r²SCAN on r²SCAN+rVV10 geometries gives a surface N atom (bonded to H and Si, and to Si of the adsorbate; donating an H bond to N; level with the adsorbate-free surface's top heavy atom) beside the adsorbed product of the step N-SiCl3* + H → N-SiCl2* + HCl (earlier: SiCl4 binds at N-H and loses Cl as HCl) on Si3N4(0001) (β phase, NH2: 6.0 nm⁻², NH: 6.0 nm⁻²) (at a coverage of 0.67/nm²) (remark: the product may have lower forms) a Bader charge of N (ground state) of -2.01 e and a Bader charge of N (with the core hole, counting its charge) of -1.61 e.